Task: estimate the r2SCAN+U result for CuFe₂O₁₂P₃ (R-3c).
Answer: effective hole mass parallel to the ab plane 2.1 m_e and hole effective mass along the c axis 14 m_e

Task: estimate the DFT (r2SCAN) result for Al₅CuTi₆ (Cmmm).
Answer: average Bader charge of Ti 0.86 e, average Bader charge of Cu -1.46 e and average Bader charge of Al -0.74 e

Q: What does r2SCAN+rVV10 shifted to the HSE06 gap give for C₁₃H₁₆N₂O₅ (P-1)?
A: The zero-frequency electronic refractive index is 1.73, the high-frequency relative permittivity is 3.01, the optical constant n at 589 nm is 1.78, the long-wavelength refractive-index anisotropy is 0.274, the optical anisotropy Δn (589 nm) is 0.331 and the Vd is 19.

Task: estimate the r2SCAN+rVV10 shifted to the HSE06 gap result for C₁₂H₂₀N₆O₂ (P-1).
Answer: refractive index at 589 nm in a direction 25° from the b axis 1.53, RI at 589 nm (close to the ab-plane normal) 1.73 and 589 nm refractive index along an indicatrix axis inclined at 29° to a 1.75